Calculated properties

1. ordered Mg$_{0.25}$Zn$_{0.75}$S$_{0.5}$Te$_{0.5}$ [C2]: PBEsol+D3(BJ)+U (remark: doubtful: it includes the strain energy of another functional's geometry) mixing enthalpy with respect to I-42d Mg$_{2}$STe and I-42d Zn$_{2}$STe 9.737 meV per atom